{"formula": "clean (111) surface of rhodium", "case": "C atom (in CH3; bonded to 3 H, and to 3 Rh of the surface; one of 2 alike) of reacted InMe3 (split into CH3In (on Rh) and 2 × CH3 (on Rh)), areal coverage of 1.01 per square nanometer", "xc": "PBEsol ΔSCF on r2SCAN+rVV10 geometries", "remark": "its lab check passed, but had no case like this; other products may be lower", "C 1s BE (vs. E_F, one-point calibration to experiment) [eV]": 284.22}
{"formula": "α-cristobalite SiO2(101) with 4.9 single silanols per nm²", "case": "etch step (*CH2)(*O)2SiF + H(g) → (*O)2SiHF + *CH2• (H• breaking the Si-C back bond, from the Si side; CH2 in place of one of the site's O neighbours), 1.63 nm² cell", "xc": "HSE06-D3(BJ)//r2SCAN+rVV10", "remark": "not checked against measurements", "reactant adsorption energy before reaction (negative means binding) [eV]": -0.03, "energy of the product relative to the separated reactants [eV]": 0.50}
{"formula": "diamond cubic Si", "case": "complex of a carbon substitutional and interstitial nitrogen, charge -1, Cs symmetry, atom: the defect's C, with 4 Si as neighbours", "xc": "r2SCAN", "ω_E (stiffest axis, all other atoms clamped) [cm⁻¹]": 670, "second-highest vibrational wavenumber from the single-atom partial Hessian (all other atoms frozen) [cm⁻¹]": 566, "lowest principal Einstein frequency of the atom with the rest of the lattice held fixed [cm⁻¹]": 533}
{"formula": "InGaZnO4 (amorphous)", "case": "O atom (bonded to 1 In, 2 Ga and 1 Zn; 3.63 Å from the defect) at an O vacancy (charge 0; the missing O was bonded to 1 In, 1 Ga and 2 Zn; nearest metals Ga at 1.8 Å, In at 2.3 Å, Zn at 2.5 Å, Zn at 2.5 Å and Zn at 3.2 Å)", "xc": "r2SCAN", "remark": "not checked against measurements; a learned potential made the glass; with the core hole its sign may differ", "O 1s binding energy shift in the initial-state approximation, relative to the O mean in the pristine film [eV]": 0.92, "initial-state chemical shift of the O 1s XPS binding energy from the same atom's defect-free value [eV]": 0.25}
{"formula": "Ge-I", "case": "gold substitutional, μ_tot(q = -1) = 0 μB, μ_tot(q = -2) = 1 μB", "xc": "HSE06", "remark": "the spin is unsure", "(2−/−) defect level above the top of the valence band [eV]": 0.64, "(2−/−) defect level below the bottom of the conduction band [eV]": 0.15, "observed": "Ge (Fd-3m): defect level above the valence band = 0.15 eV (for Au, acceptor, second Au level), defect level below the conduction band = 40 meV (for Au, Au2- acceptor)"}
{"formula": "clean (110) surface of molybdenum", "case": "N atom (bonded to 2 C and Ti) of intact adsorbed Ti(NMe2)4, areal coverage of 0.89 per square nanometer", "xc": "PBEsol ΔSCF on r2SCAN+rVV10 geometries", "remark": "its lab check passed, but had no case like this; the hole is probably overscreened in this small cell; a charge-transfer final state, so the main line may lie higher", "N 1s BE (vs. E_F, one-point calibration to experiment) [eV]": 398.16}
{"formula": "clean (-111) surface of monoclinic HfO2", "case": "ordered monolayer of the amine C10H6F17N (R-NH2 → RNH2*, R = 1H,1H,2H,2H-perfluorodecyl)", "xc": "BEEF-vdW on rev-vdW-DF2 geometries", "remark": "not checked against measurements; a small difference, which magnifies errors", "reaction energy ΔE_r per molecule inserted into the monolayer (from 2.29 to 3.44 molecules/nm², negative if downhill) [eV]": -1.2}
{"formula": "(CH3)3CNH2 on tetragonal WSi2(112) with Si termination", "xc": "RPBE//rev-vdW-DF2", "remark": "the same calculation in rev-vdW-DF2 missed its lab check on binding energies", "ΔG_ads (harmonic approximation, 200 °C, 10 Pa) [eV]": 0.77, "ΔG_ads (harmonic approximation, 300 °C, 10 Pa) [eV]": 1.04, "ΔG_ads (harmonic approximation, 400 °C, 10 Pa) [eV]": 1.30}
{"formula": "aqueous [YCl2(OH)(H2O)4]", "case": "pentagonal bipyramidal, singlet", "xc": "ωB97M-V/SMD//B3LYP-D4 with no outer waters", "E_HOMO [eV]": -9.945, "LUMO level (possibly a diffuse orbital) [eV]": 0.458, "continuum solvation energy [kJ mol⁻¹]": -167.7, "μ [D]": 9.17}
{"formula": "OH-terminated 4H-SiC(0001) (one OH per surface Si atom)", "case": "MoCl5 adsorbed, 0.98 nm² surface unit cell, gas-phase pressure of 10 Pa", "xc": "transition-state theory on optB88-vdW//r2SCAN+rVV10", "remark": "not checked against measurements; on the hexagonally stacked one of this polytype's two terraces", "log10(θ) at adsorption-desorption equilibrium for the intact molecule, 250 °C, reactions ignored": -8.0}
{"formula": "hcp Ru", "case": "manganese substitutional", "xc": "RPBE", "remark": "the same calculation in PBEsol missed its lab check", "lowest principal elastic dipole moment (positive sign: defect expands the lattice) [eV]": -2.9, "P_2, elastic dipole tensor eigenvalue with P_1 ≤ P_2 ≤ P_3 (positive for expansion) [eV]": -2.9, "largest principal value of the elastic dipole tensor (positive for lattice expansion) [eV]": -2.6}
{"formula": "alpha-Al2O3", "sg": "R-3c", "case": "vacancy of Al, net spin 3 μB at charge 0 and 2 μB at charge -1", "xc": "HSE06", "remark": "the spin is unsure; such values missed their lab check", "emission FWHM at 0 K for electron capture in charge state 0 [eV]": 0.55}
{"formula": "cleavage of the SiH(SH)–H bond in gas-phase SiH2(SH)", "xc": "ωB97M-V//ωB97X-D3(BJ)", "remark": "not checked against measurements", "BDE(0 K) [eV]": 2.16}
{"formula": "sublimation 1/2 Zr2(acac)2(OiPr)6(s) → ZrC14H28O5(g)", "case": "molecular crystal, sp. gr. P-1, Z(primitive) = 1", "xc": "PBE0-D4//rev-vdW-DF2", "remark": "the same calculation in rev-vdW-DF2 missed its lab check on differences between like compounds; the volume may be wrong, to judge by measurements", "magnitude of the static lattice energy (vibrations neglected) [kJ mol⁻¹]": 148.4, "enthalpy of sublimation at 298 K [kJ mol⁻¹]": 144.9}
{"formula": "asymmetric 71° grain boundary (0 0 1)/(-2 0 1) in δ-Ni2Si", "xc": "PBEsol", "remark": "not checked against measurements", "specific grain boundary energy [J m-2]": 0.42}
{"formula": "aqueous [Al(OH)4]⁻", "case": "tetrahedral, singlet", "xc": "B3LYP-D4/C-PCM with 12 explicit outer waters", "⟨r(Al–O_OH)⟩ [angstrom]": 1.771, "mean H-bond count with outer waters (solute as donor)": 4, "average number of solute–outer water hydrogen bonds with the solute as acceptor": 6}
{"formula": "titanium carbide (TiC)", "sg": "Fm-3m", "case": "zinc-on-titanium substitution, Δμ_i ≤ 0 and vacancy E_f ≥ 0 as the only bounds on the rich limits, no limits from other compounds", "xc": "RPBE on r2SCAN geometries", "remark": "not checked against measurements", "E_sol(Zn), Ti-rich, μ_Zn = E_bulk(Zn) [eV]": 4.86, "E_sol(Zn), C-rich, μ_Zn = E_bulk(Zn) [eV]": 4.36}
{"formula": "gaseous Si(NMe2)2(NEtMe)", "case": "name: bis(dimethylamido)(ethylmethylamido)silicon", "xc": "r2SCAN-D4//ωB97X-D3(BJ)", "remark": "not checked against measurements", "vertical ionization potential [eV]": 6.05, "IP_ad [eV]": 4.96, "vertical electron affinity [eV]": -0.02, "adiabatic electron affinity (AEA) [eV]": 0.90, "vertical detachment energy of the anion [eV]": 1.60}
{"formula": "bare copper(111)", "case": "RuO4 adsorbed on a full inhibitor layer of pivalic acid (bound by tBuCOOH → C5H9O2* + ½ H2; 3.4 per nm²), less one molecule per cell,, 1.48 nm² surface unit cell", "xc": "transition-state theory on r2SCAN+rVV10", "remark": "not checked against measurements; the inhibitors move aside, over an unknown barrier; with estimated vibrations", "Arrhenius activation energy E_a,des for desorption of the intact molecule, T = 250 °C [eV]": 4.08, "lg(A/s⁻¹) for desorption of the undissociated molecule, T = 250 °C": 17.0, "150 °C rate constant for desorption as the intact molecule, as log10(k/s⁻¹)": -31.6, "250 °C rate constant for desorption as the intact molecule, as log10(k/s⁻¹)": -22.3, "350 °C rate constant for desorption as the intact molecule, as log10(k/s⁻¹)": -16.0}
{"formula": "W", "sg": "Im-3m", "case": "substitutional Al on the W site at the 1/2⟨111⟩ edge dislocation, Burgers vector b = 1/2⟨111⟩, ξ = ⟨112⟩, glide on (110), linear defect density of 1 per 7.7 Å", "xc": "PBEsol", "distance between Al and its closest neighboring atom in the bulk [angstrom]": 2.75, "Löwdin partial charge of Al in bulk material [e]": -0.58}
{"formula": "H interstitial close to the Si(001)/Si4O5N2 interface", "case": "0.4 Å into Si from interface 2, 1 Si bonds at q = +1, 1 Si bonds at q = -1", "xc": "HSE06", "remark": "one site in one model; shallow levels aren't counted", "stable charge state at the Si VBM [e]": 1, "q(E_F = E_C), Si [e]": -1}
{"formula": "acid hydrolysis of the Si–N bond in the silicon nitride cluster model Si(NH2)2F-NH2 by H3O⁺ in aqueous solution", "case": "with 3 extra explicit water molecules and 1 M etchant, via an associative route other than the lowest route identified", "xc": "DLPNO-CCSD(T)/CBS//B3LYP-D4 plus ωB97M-V/SMD solvation", "remark": "this method missed its lab check; ωB97M-V's Si-N barriers are far below those from measured etch rates", "activation free energy at 25 °C (largest rise from the reactants or any earlier minimum) [kJ mol⁻¹]": 55.4}